Simulation summary

Co2Pd6Ni [Fmmm] | GGA-PBEsol | net moment 0.75 μB/atom